Computed values

hydrogen-terminated silicon (110) with one Si-H bond per top-layer atom, etch step (*Si)(*SiH)2SiF + HF(g) + HF(g) → (*Si)(*SiH)SiF2 + *SiH2 + HF(g) (HF breaking the Si-Si chain bond, with a second HF as the proton's relay), cell area 1.25 nm² by rev-vdW-DF2//r2SCAN+rVV10 (remark: not checked against measurements) => co-adsorption energy of both molecules before reaction (negative if bound) -0.68 eV, reaction energy (from the separated reactants to the separated products) -0.27 eV, reaction energy (from the separated reactants to the adsorbed products, before desorption) -0.52 eV, desorption energy of the gaseous product 0.25 eV
hydroxyl-covered monoclinic HfO2(-111) with OH densities of 2.3 nm⁻² (terminal) and 2.3 nm⁻² (bridging), surface Hf atom (bonded to 6 O, and to O of the adsorbate; 1.8 Å below the adsorbate-free surface's top heavy atom) beside the adsorbed product of the step O-H* + O-Hf(OMe)3* → (O)2Hf(OMe)2* + MeOH (earlier: Hf(OMe)4 monomer binds at O-H and loses OMe as MeOH), 0.76 nm⁻² coverage by r2SCAN ΔSCF on r2SCAN+rVV10 geometries (remark: its lab check passed, but had no case like this; the product may have lower forms; less sure for a transition metal in a compound) => core-level Hf 4f7/2 binding-energy shift (relative to the substrate's own line) 0.07 eV, initial-state part of the Hf 4f7/2 shift (relative to the substrate's own line) 0.02 eV, final-state (screening) part of the Hf 4f7/2 shift (relative to the substrate's own line) 0.05 eV